At the mBJ level, Ge<sub>Ga</sub> in GaAlO<sub>3</sub> (gallium aluminum oxide) (R3c) (1 in 8) shows a net spin magnetisation per cell of 1 Bohr magnetons and a maximum local spin moment of 0.392 Bohr magnetons.
At the LDA level, Li<sub>i</sub><sup>0</sup> in AlBrCuN (I2<sub>1</sub>2<sub>1</sub>2<sub>1</sub>) (under +1.6% of biaxial strain in the (001) plane (on the ordered crystal's own axes), 32-atom cell, from the pure elements) (remark: doubtful: it includes the strain energy of another functional's geometry) shows an E<sub>f</sub> of -0.46 eV.
According to PBE+D3(BJ), a sheet of Bi2InSbTe6 (Cm) (2 layers) has a calculated smallest direct gap of 0.555 eV.
At the PBEsol level, v<sub>Si</sub><sup>0</sup> (site 1 of 3) in ordered Ge<sub>1.5</sub>Si<sub>1.5</sub>N<sub>4</sub> (Pm) (28-atom cell) shows a net spin magnetisation per cell of 3.999 Bohr magnetons and a maximum local spin moment of 0.596 Bohr magnetons.
According to LDA, B20 AlPt(001) (7.4 Å film) (remark: doubtful: it includes the strain energy of another functional's geometry) has a surface energy of 1.71 J/m^2.
At the PET-OMat-S (machine-learned potential) level, Sr<sub>3</sub>AlN<sub>3</sub> (strontium aluminum nitride) (P6<sub>3</sub>/m) shows a Hill shear modulus of 34.01 GPa, a polycrystalline Young's modulus (Hill) of 85.04 GPa, a stiffness matrix element C11 of 93.72 GPa, a stiffness matrix element C12 of 24.31 GPa, a stiffness matrix element C13 of 42.50 GPa and a stiffness matrix element C33 of 112.4 GPa.
According to LDA, the (11-20) surface of ScAlN2 (P3m1) (10.0 Å film) (remark: doubtful: it includes the strain energy of another functional's geometry) has a surface energy of 1.68 J/m^2.
At the PBE level, v<sub>Ga</sub><sup>0</sup> in AsGaInP (R3m) (28-atom cell) (remark: doubtful) shows a net spin magnetisation per cell of 0.150 Bohr magnetons and a maximum local spin moment of 0.015 Bohr magnetons.